First-principles data

## ordered Mg0.5Zn0.5Se (space group P3m1), neutral Mg vacancy (V_Mg) (site 2 of 3), 36-atom host supercell
DFT-PBE results
remark: doubtful: the moment doesn't fit the electron count, so bands are partly filled on this k-mesh
net spin moment of the cell: 0.999 μB
largest spin moment on one atom: 0.144 μB

## TaW(010) (space group P2/m), thickness t = 6.8 Å
rev-vdW-DF2 results
calculated band gap: 0.00 eV

## zirconium ditelluride (space group P-3m1), neutral Te vacancy (V_Te), 27-atom host supercell
PBE+D3(BJ) results
density of states within about 0.4 eV of the Fermi level: 0.434 states/eV per atom

## ordered Ge0.25Si0.75O2(010) (space group Immm), thickness t = 9.1 Å
HSE06@PBE results
ionization potential: 9.16 eV

## LuSc2N3 (space group P-3m1), substitutional C on the N site (C_N) (next to 6 Sc), doped with 16.7% carbon
DFT-PBE results
density of states within about 0.4 eV of the Fermi level: 0.179 states/eV per atom

## ordered Sn0.125Si0.375Ge0.5 (space group P-43m), substitutional Sb on the Sn site (Sb_Sn), 1 out of 4
DFT-r2SCAN results
substitution energy: 0.69 eV

## Cs2Pb2Cl3Br3 (space group Pmmm)
DFT (LDA) results
energy of formation: -1.58 eV per atom

## tantalum (space group Im-3m), neutral native Ta interstitial (Ta_i), 32 atoms per supercell, pure elements as reference
DFT-PBEsol results
defect formation energy: 7.07 eV

## L12 Pd3Au
PET-OMat-S (machine-learned potential) results
volume: 15.9 Å³ per atom

## BeZnSe2 (space group I-42d), Au substituting for Zn, 1 in 8
r²SCAN+rVV10 results
remark: doubtful
net spin moment of the cell: 0.333 μB
largest spin moment on one atom: 0.078 μB

## OsPt4 (space group R-3m)
DFT-r2SCAN results
lattice constant a: 2.768 Å
lattice constant c: 33.92 Å

## Al2Cd (space group I4/mmm), (100) surface, 6.1 Å film
DFT-PBE results
surface energy: 0.69 J/m²

## NbWCN (space group P3m1), substitutional Ta on the Nb site (Ta_Nb), doped with 25% tantalum
DFT-PBE results
density of states within about 0.4 eV of the Fermi level: 0.261 states/eV per atom

## KLaTi2O6 (space group I-42m)
DFT-PBEsol results
volume: 11.7 Å³ per atom

## ordered Sc0.25In0.75N (space group Pm-3m), neutral N vacancy (V_N) (next to 6 In), 32 atoms per supercell, pure elements as reference
DFT (LDA) results
remark: doubtful: it includes the strain energy of another functional's geometry
defect formation energy: 2.01 eV

## Al2InF9 (space group P-3m1)
HSE06@PBE results
calculated band gap: 7.88 eV